DFT results

Crystal; Space group; Theory; Direction-averaged hole mass m_h (harmonic mean) [m₀]
Pb2SnTiO6; I4mm, No. 107; LDA; 0.570